{"formula": "Ca₂Rh₄Sn₃Sb", "sg": "C222", "case": "substitutional Bi impurity at the Sn site (4-fold site), substituted fraction x = 1/9", "xc": "BEEF-vdW", "average DOS within approximately ±0.4 eV of the Fermi level [states/eV per atom]": 0.543}
{"formula": "Ta₄V₃C₇", "sg": "R3̄m", "case": "substitutional P impurity at the C site (site 4 of 4), x_P = 4.76%", "xc": "r²SCAN", "lattice parameter along the a axis [Å]": 3.103, "lattice constant c [Å]": 52.63, "average distance from the dopant site to its 6 nearest neighbors [Å]": 2.396, "ΔV_atom/V_atom [%]": 2.221}
{"formula": "Ti₃PdAl₂", "case": "(100)-cut slab, t_film ≈ 10 Å, surface ∥ parent {110}_tet, Ga replacing the outermost Al", "xc": "r²SCAN", "remark": "doubtful", "net magnetization [Bohr magnetons per atom]": 0.41}
{"formula": "Ag₂InSe₂S", "sg": "Cc", "case": "(010) slab, d_slab = 18.7 Å", "xc": "GGA-PBEsol", "γ_surf [J/m²]": 0.41}
{"formula": "K₂P₃", "sg": "Fddd", "case": "neutral K self-interstitial, 40-site supercell, μ_P at the P-rich limit", "xc": "PET-OMat-S (machine-learned potential)", "formation energy E_f [eV]": 1.59}
{"formula": "MgScZr2", "sg": "P4mm", "case": "(110) surface, 8.9 Å film", "xc": "r2SCAN+SOC", "WF [eV]": 3.56}
{"formula": "InGaTe₂", "sg": "P3m1", "case": "2D sheet, thickness of 2 layers", "xc": "HSEsol", "calculated minimum vertical band gap [eV]": 1.544}
{"formula": "NbMo4Pt2Cu", "sg": "P-4m2", "case": "Ag substituting for Cu, 1 in 4", "xc": "GGA-PBEsol", "average DOS within approximately ±0.4 eV of the Fermi level [states/eV per atom]": 0.765}
{"formula": "In₄P₂AsSb", "sg": "Pm", "case": "neutral antisite Sb on the In sublattice (site 7 of 8), supercell size: 32 atoms, reference: pure elements", "xc": "AM05", "remark": "doubtful: it includes the strain energy of another functional's geometry", "formation energy E_f [eV]": 1.72}
{"formula": "NaScBi2O6", "sg": "R3", "xc": "HSE", "remark": "doubtful: it includes the strain energy of another functional's geometry", "ΔH_f [eV per atom]": -1.77}
{"formula": "SnGeS2Se2", "sg": "P3m1", "xc": "evGW@r2SCAN", "remark": "doubtful", "calculated maximum gap around the Fermi energy [eV]": 0.983, "calculated energy separation between the highest filled and lowest empty states [eV]": 0.983}
{"formula": "y-YDS", "case": "substitutional Nb impurity at the Si site (site 2 of 2), substituted fraction x = 1/8", "xc": "DD-r2SCANH", "calculated energy separation between the highest filled and lowest empty states [eV]": 4.225, "total spin magnetic moment of the cell [μB]": 1, "highest spin moment of any atom [μB]": 0.389}
{"formula": "chalcopyrite silver indium disulfide", "case": "substitutional Ta impurity at the Ag site, substituted fraction x = 1/10", "xc": "r²SCAN", "remark": "doubtful: the moment doesn't fit the electron count, so bands are partly filled on this k-mesh", "total spin magnetic moment of the cell [μB]": 1.259, "highest spin moment of any atom [μB]": 0.616}
{"formula": "IrRh₅Al₆", "sg": "C2/m", "case": "substitutional Ge impurity at the Al site (next to 2 Ir and 6 Rh), substituted fraction x = 1/18", "xc": "r²SCAN", "average DOS within approximately ±0.4 eV of the Fermi level [states/eV per atom]": 0.369}
{"formula": "ZrAuIn", "sg": "P63mc", "case": "Hf substituting for Zr, 1 in 12", "xc": "r²SCAN", "lattice parameter along the a axis [Å]": 4.590, "lattice constant c [Å]": 6.922, "average distance from the dopant site to its 14 nearest neighbors [Å]": 3.219, "ΔV_atom/V_atom [%]": -0.099}
{"formula": "Ta₈Cr", "sg": "I4/mmm", "case": "neutral Ta vacancy (14-fold site), 27-site supercell, μ_Ta at the Ta-rich limit", "xc": "r²SCAN", "formation energy E_f [eV]": 3.81}
{"formula": "Zr3Ti4As4", "sg": "Immm", "xc": "GGA-PBEsol", "compression modulus [GPa]": 144}
{"formula": "Y₂AsSb", "sg": "P6₃/mmc", "case": "(112̄0) slab, d_slab = 6.2 Å", "xc": "HSEsol", "remark": "doubtful: this k-mesh is coarse for a metal", "ionization potential (IP) [eV]": 4.28}
{"formula": "La₃Cu", "sg": "P4/mmm", "case": "substitutional Sr impurity at the La site (12-fold site), substituted fraction x = 1/24", "xc": "GGA-PBEsol", "average DOS within approximately ±0.4 eV of the Fermi level [states/eV per atom]": 1.296}
{"formula": "Pb₃TiO₅", "sg": "P2₁", "case": "substitutional Al impurity at the Pb site (site 2 of 3), substituted fraction x = 1/12", "xc": "r²SCAN", "remark": "doubtful: the result may have an error that comes from the set-up or the analysis", "highest spin moment of any atom [μB]": 0.096}
{"formula": "CaY₂HfAs₄", "sg": "P2/m", "xc": "MS-B86bl", "average DOS within approximately ±0.4 eV of the Fermi level [states/eV per atom]": 0.150}
{"formula": "scandium monoselenide", "sg": "P6₃/mmc", "case": "neutral Se vacancy (site 1 of 2), 32-site supercell, μ_Sc at the Sc-rich limit", "xc": "HSE", "remark": "doubtful: it includes the strain energy of another functional's geometry", "formation energy E_f [eV]": 0.61}
{"formula": "VW5N6", "sg": "P-6m2", "case": "neutral W vacancy (site 3 of 3), 48-atom cell", "xc": "r²SCAN", "average DOS within approximately ±0.4 eV of the Fermi level [states/eV per atom]": 0.385}
{"formula": "NiZnAl4", "sg": "I41/amd", "case": "(110) surface, 8.2 Å film", "xc": "DFT-LDA", "remark": "doubtful: it includes the strain energy of another functional's geometry", "γ_surf [J/m²]": 1.53}
{"formula": "Co₅InAl₄", "sg": "P4/mmm", "case": "(101) slab, d_slab = 5.6 Å", "xc": "GGA-PBEsol", "γ_surf [J/m²]": 2.61}
{"formula": "Ti3AsN", "sg": "Cmcm", "case": "neutral As vacancy, 30-atom cell", "xc": "OFR2", "average DOS within approximately ±0.4 eV of the Fermi level [states/eV per atom]": 0.594}
{"formula": "FeCo₂Ni", "sg": "P4mm", "case": "(110) slab, d_slab = 7.0 Å", "xc": "GGA-PBEsol", "average nearest-neighbor distance [Å]": 2.400, "vertical distance between the film's topmost and bottommost nuclei [Å]": 5.242, "closest atom–atom distance [Å]": 2.375}
{"formula": "Re₂SSe₂Te", "sg": "P1̄", "case": "2D sheet, thickness of 2 layers", "xc": "HISS", "calculated energy band gap [eV]": 1.80}
{"formula": "CeNiAs", "sg": "P-6m2", "case": "Si substituting for As, 1 in 8", "xc": "HSE", "remark": "doubtful: it includes the strain energy of another functional's geometry", "substitution energy [eV]": 0.48}
{"formula": "MgNi5", "sg": "Cmmm", "xc": "r²SCAN", "lattice parameter along the a axis [Å]": 3.565, "unit-cell parameter b [Å]": 10.74, "lattice constant c [Å]": 3.549, "ρ_calc [g/cm³]": 7.764, "average nearest-neighbor distance [Å]": 2.458, "closest atom–atom distance [Å]": 2.430}
{"formula": "Ba₃Ru₄Ga₄", "sg": "I4̄2m", "xc": "r²SCAN", "lattice parameter along the a axis [Å]": 7.918, "lattice constant c [Å]": 7.918}
{"formula": "SrScAs", "sg": "P4/nmm", "xc": "r2SCAN+SOC", "average DOS within approximately ±0.2 eV of the Fermi level [states/eV per atom]": 0.705}